Within DFT-PBEsol, Pt substituting for Pd in NdPdSb2 (P4/nmm) (25% Pt) (remark: doubtful: the k-mesh, or the interpolation on it, may be too coarse) is found to have a net μ_spin per cell of 13.59 μB.

Within hybrid DFT (HSE06), a (10-10)-oriented surface of hexagonal Ti-Pd-Al compound TiPdAl (P63/mmc) (film thickness 7.7 Å) is found to have a work function Φ of 4.8 eV.

A (1 0 0)-oriented surface of monoclinic V-Co compound V3Co7 (C2/m) (film thickness 18.6 Å) was studied in DFT-PBEsol (remark: doubtful: the cells may be in different spin or electronic states, so their differences needn't come from the stated change), where its work function Φ equals 4.1 eV.

tetragonal Sc-Ru-Ag compound Sc3RuAg2 (P4/mmm) was studied in DFT-PBEsol, where its calculated band gap equals 0.0 eV.